Calculated properties

compound & space group & system & theory & remark & result & measured \\
\hline
RhIr$_8$ & - & (100)-oriented slab, thickness ≈ 8 Å, indexed as {110} in the underlying cubic cell, Au substituted for the outermost Ir & MS1 & - & DOS within ~0.2 eV of E$_F$ 1.230 states/eV per atom & - \\
Ba3SrTiCoO8 & Amm2 & - & GGA-PBEsol & - & density 6.197 g/cm^3; average nearest-neighbor distance ⟨d$_{NN}$⟩ 2.135 Å; a-axis length 5.488 Å; cell length b 5.504 Å; lattice constant c 13.03 Å; mean interatomic distance between strontium and its 9 nearest neighbouring atoms 2.688 Å & - \\
6H-SiC & P63mc & S substituting for C (site 1 of 3), 1 in 24 & r2SCAN+D3(BJ)-ATM & doubtful: the cell, or its vacuum, may be too small for this result & calculated largest gap near E$_F$ 0.391 eV & undoped SiC (6H, P63mc): band gap = 3.0 eV (300 K) \\
monoclinic Co$_4$MoTa & C2/m, monoclinic & - & r²SCAN & - & a-axis length 8.225 Å; cell length b 4.749 Å; lattice constant c 8.228 Å & - \\
monoclinic Y$_6$P$_5$As & C2/m, monoclinic & (010) face, film thickness 11.9 Å & HSEsol & - & DOS within ~0.2 eV of E$_F$ 0.058 states/eV per atom & - \\
orthorhombic Pt$_5$Ta & Cmmm, orthorhombic & - & OFR2 & - & DOS within ~0.2 eV of E$_F$ 0.736 states/eV per atom & - \\
monoclinic Hg$_3$AgPd$_3$ & C2/m, monoclinic & - & r²SCAN & - & density 13.78 g/cm^3; average nearest-neighbor distance ⟨d$_{NN}$⟩ 2.841 Å; a-axis length 4.791 Å; cell length b 22.11 Å; lattice constant c 4.777 Å; β (conventional cell) 101.4 degrees & - \\
monoclinic GaAlAg$_2$S$_2$Te$_2$ & C2, monoclinic & - & GGA-PBEsol & - & effective mass of electrons 0.12 mₑ & - \\